First-principles data

AM05 predicts that neutral V_Ba (site 2 of 2) in orthorhombic barium peroxide (space group Cmce, orthorhombic) (supercell of 24 atoms) has a total spin magnetic moment of the cell of 1.999 Bohr magnetons and a largest local spin magnetic moment μ_spin of 0.210 Bohr magnetons.
HSE06 gives neutral Si_Ge (next to 2 Ge and 2 Si) in tetragonal Ge4SiC (space group I-4m2, tetragonal) (30-atom supercell, referenced to the pure elements) (remark: doubtful: it includes the strain energy of another functional's geometry) an energy of formation of -0.10 eV.
BEEF-vdW gives monoclinic ordered CoSi0.5Ge0.5 (space group Cm, monoclinic) a density of states within about 0.4 eV of the Fermi energy of 0.668 states/eV per atom and an enthalpy of mixing ΔH_mix from the C2/m end members CoGe and CoSi of 22.64 meV atom⁻¹.
r2SCAN predicts that the (110) face of cubic zinc polonide (space group F-43m, cubic) (11.1 Å slab) has an ionization energy of 4.91 eV.
HSE06 predicts that orthorhombic Mn3Al2B2 (space group Cmmm, orthorhombic) has a density of states within about 0.2 eV of the Fermi energy of 0.211 states/eV per atom, a near-EF spin polarization of -19.14 % and a largest local spin magnetic moment μ_spin of 3.150 Bohr magnetons.
WC gives a (001)-oriented slab of Co2Pt (thickness ≈ 11 Å, Fe substituted for the outermost Co) a density of states within about 0.2 eV of the Fermi energy of 1.014 states/eV per atom and a largest local spin magnetic moment μ_spin of 3.088 Bohr magnetons.
r2SCAN predicts that monoclinic Pb3Cd2S5 (space group C2/m, monoclinic) has a lattice constant a of 12.69 Å, a unit-cell edge length b of 5.859 Å, a unit-cell parameter c of 9.037 Å, a mass density of 6.915 g/cm^3, a mean NN distance of 2.742 Å and a cell angle beta (conventional cell) of 134.0 deg.
HSE03 gives a (010)-oriented slab of TiVO4 (t_film ≈ 8 Å, surface ∥ parent {100}_tet, Se replacing the outermost O) a largest local spin magnetic moment μ_spin of 0.841 Bohr magnetons.
PBEsol predicts that Zr_La in hexagonal La3HfBi5 (space group P6_3/mcm, hexagonal) (site fraction 1/12) (remark: doubtful) has a density of states within about 0.4 eV of the Fermi energy of 0.382 states/eV per atom.
HSE06 gives a neutral Ge vacancy (6-fold site) in Ga6Ge5 (space group R-3c) (44-atom cell, Ga-rich) (remark: doubtful: it includes the strain energy of another functional's geometry) an energy of formation of 1.60 eV.
AM05 predicts that the (110) face of tetragonal Co2NiAg (space group P4mm, tetragonal) (3.7 Å slab) has a density of states within about 0.2 eV of the Fermi energy of 1.210 states/eV per atom, a near-EF spin polarization of -67.22 % and a largest local spin magnetic moment μ_spin of 1.836 Bohr magnetons.
HSE06 predicts that the (11-20) face of hexagonal HgP2 (space group P6_3/mmc, hexagonal) (4.9 Å slab) (remark: doubtful: this k-mesh is coarse for a metal) has an electron affinity χ of 3.54 eV.
r2SCAN+SOC predicts that Y_In (11-fold site) in trigonal Pd2In3 (space group P-3m1, trigonal) (site fraction 1/18) (remark: doubtful: it includes the strain energy of another functional's geometry) has a ΔE_sub of -0.61 eV.
SevenNet-0 (machine-learned potential) predicts that tetragonal KTlSe2 (space group I4/mcm, tetragonal) has a formation energy of -0.67 eV per atom.
r2SCAN predicts that the (11-20) face of rhombohedral Rh2Co5Ni (space group R3m, rhombohedral) (6.4 Å slab) (remark: doubtful: it includes the strain energy of another functional's geometry) has a surface energy γ of 2.33 J m-2.
PBEsol predicts that the (100) face of tetragonal DyIr2Si2 (space group I4/mmm, tetragonal) (4.0 Å slab) has a mean NN distance of 2.447 Å, a slab thickness between the outermost nuclei of 2.336 Å and a minimum interatomic distance of 2.321 Å.
r2SCAN predicts that tetragonal FePt3 (space group I4/mmm, tetragonal) has a theoretical E_gap of 0.00 eV.
r2SCAN predicts that Nb_Ti in monoclinic ordered Zr0.5Ti0.5SiO4 (space group Cm, monoclinic) (site fraction 1/4) has a lattice constant a of 12.02 Å, a unit-cell edge length b of 3.648 Å, a unit-cell parameter c of 6.899 Å, an average bond length at the dopant site (5 nearest neighbors) of 1.992 Å and a volumetric strain based on volume per atom of 0.995 %.
MS0 gives a neutral Cu vacancy in Sc2PdCu (space group Fm-3m) (32-atom cell, from the pure elements) (remark: doubtful: it includes the strain energy of another functional's geometry) an energy of formation of 1.04 eV.
PBEsol gives neutral V_Ti (site 2 of 2) in rhombohedral Ti6NbMoC4 (space group R3m, rhombohedral) (supercell of 24 atoms) a density of states within about 0.4 eV of the Fermi energy of 0.654 states/eV per atom.
PBEsol predicts that a (010)-oriented slab of Al2BAs3 (slab thickness of about 11 Å, surface indexed in the ordered cell) has a theoretical E_gap of 0.52 eV.
vdW-DF-C09 gives the (110) face of tetragonal Sc3PdAg2 (space group P4/mmm, tetragonal) (9.4 Å slab) a workfunction of 3.14 eV.
PBEsol predicts that MgCdZn3Te5 (space group Imm2) (remark: without LO-TO splitting) has a maximum zone-center phonon frequency (no LO-TO splitting) of 288 cm⁻¹.
HSE06 predicts that the (100) face of tetragonal CaLaZn (space group I4mm, tetragonal) (7.2 Å slab) has a workfunction of 2.87 eV.
HSE06 predicts that Bi_Si in orthorhombic HfPtSi (space group Pnma, orthorhombic) (site fraction 1/8) has a theoretical occupied-unoccupied gap of 0.000 eV.
PBEsol predicts that Ag3AuIn8 (space group P422) (remark: doubtful) has a density of states within about 0.4 eV of the Fermi energy of 0.350 states/eV per atom.
HSE06 gives monoclinic Al3Ga3N2P3As (space group Cm, monoclinic) (remark: doubtful: it includes the strain energy of another functional's geometry) an enthalpy of mixing ΔH_mix from the Cm end members Ga6N2P3As and Al6N2P3As of 8.478 meV atom⁻¹.
HSE06 gives tetragonal WZnAl2 (space group I-4m2, tetragonal) (remark: doubtful: it includes the strain energy of another functional's geometry) a formation energy of -0.12 eV per atom.
HSE06 gives a (001) film of Fe4Zn3 (about 10 Å thick ({100} on the underlying cubic axes), with Ag for the outermost Zn) a theoretical E_gap of 0.00 eV.
r2SCAN predicts that the (11-20) face of rhombohedral NbV2C2 (space group R-3m, rhombohedral) (7.5 Å slab) has a density of states within about 0.2 eV of the Fermi energy of 0.470 states/eV per atom, a near-EF spin polarization of -1.29 % and a largest local spin magnetic moment μ_spin of 0.812 Bohr magnetons.
TM gives neutral V_Al in tetragonal NbAuAl (space group I4mm, tetragonal) (supercell of 27 atoms) a density of states within about 0.4 eV of the Fermi energy of 0.473 states/eV per atom.
PBEsol gives the (010) face of monoclinic Ta3NbV (space group C2/m, monoclinic) (4.5 Å slab) a workfunction of 4.60 eV.